Computed values

crystal & system & method & remark & segregation energy at the most stable site, relative to an interstitial site in bulk Al$_{3}$Sc (negative = favourable) [eV] \\
\hline
interstitial N at the Σ5 (210)[001] symmetric tilt grain boundary in L12 Al3Sc & one solute atom per 1.12 nm² & RPBE & not checked against measurements & -0.70 \\